Simulation summary

bare GaP(110) surface, etch step CCl4(g) → CCl3 (near the surface, with no covalent bond to it) + Cl (on 1 Ga) (CCl4 breaking its C-Cl bond), 1.25 nm² cell / r2SCAN+rVV10 / Bader charge of the reacting Ga atom at the transition state 1.01 e / Bader charge of the reacting C atom at the transition state 0.47 e / Bader charge of the reacting Cl atom at the transition state -0.51 e
clean (110) face of GaAs, reaction Al(CH3)3(g) → Al(CH3)2* + CH3* (dissociative adsorption; Al(CH3)2 goes to the Ga atom and CH3 to the As atom) at two top atoms that face each other across a trough (bare Ga and bare As), 1.35 nm² cell / r2SCAN+rVV10 / Bader charge of the reacting Ga atom at the transition state 0.13 e / Bader charge of the reacting As atom at the transition state -0.51 e / Bader charge of the reacting Al atom at the transition state 2.16 e / Bader charge of the reacting C atom at the transition state -0.22 e
low-cristobalite SiO2(101) with 4.9 single silanol groups per square nanometre, reaction O-GaEt2* + O3 → O-GaEt(OOOEt)* (oxidant's insertion; following O-H* + GaEt3 → O-GaEt2* + C2H6; the grafted Ga is bonded to one O and one OH of the surface), 1.63 nm² cell / r2SCAN+rVV10 (remark: the saddle covers only a later part of the step) / Bader charge of the reacting Ga atom at the transition state 1.68 e / Bader charge of the reacting C atom at the transition state -0.10 e
GaN (0001) (otherwise H-covered, in-plane strain: −3.0%), reaction NH3(g) + CH3* → NH2* + CH4(g) (exchange with a surface group; the molecule's H atom bonds to the surface group's C atom, and the rest of the molecule stays on the surface) at a surface Ga atom, H on three top atoms in four, a neighbouring Ga bears H, 0.99 nm² cell / r2SCAN+rVV10 / Bader charge of the reacting Ga atom at the transition state 1.65 e / Bader charge of the reacting C atom at the transition state -0.42 e / Bader charge of the reacting N atom at the transition state -1.27 e / Bader charge of the reacting H atom at the transition state 0.32 e